[DFT-r2SCAN] AgCuHgSnTe4 (space group I-4): net magnetization = 0.0 μB/atom
[r2SCAN+rVV10, against HSE06's band edges] anti-Ruddlesden–Popper Ca4Bi2O, missing O atom: defect donor level below the conduction band edge = 0.64 eV, energy separation between the deepest defect level and the nearest band edge = 0.64 eV
[DFT-r2SCAN] Sc5GeSe5 (space group C2/m), (010) surface: electron work function = 3.8 eV
[DFT-r2SCAN] ordered Mg0.5Zn0.5 (space group Pmma): V/N = 17 Å3/atom
[HSE06 with spin-orbit coupling where it matters, averaged at 300 K, over all directions] Sc3InS6 (space group R3): ⟨mh*⟩ (HSE06) = 0.82 m0
[G0W0 from r2SCAN] rutile SnO2 (space group P42/mnm): calculated G0W0 band gap = 3.41 eV; vs expt.: band gap 3.7 eV (rutile, 0 K)
[rev-vdW-DF2] ScTeSe4 (space group C2/m): net magnetization = 0.0 μB/atom
[DFT-r2SCAN] KPrO2 (space group R-3m), (0001) surface: surface formation energy = 0.7 J m⁻²
[RPA, on RPBE's structures] YPt2Al2(001) surface (space group I4/mmm), sites: 2: RPA adsorption energy of CO = -0.90 eV
[DFT-r2SCAN] LiWO2(PO4) (space group Pna21): net magnetization = 0.0 μB/atom
[r2SCAN+U] Ca4CoO6 (space group R-3c): E_f = -2.7 eV atom⁻¹
[r2SCAN0] Ba8Zr7VO24 (space group I4/mmm): V/N = 14 Å3/atom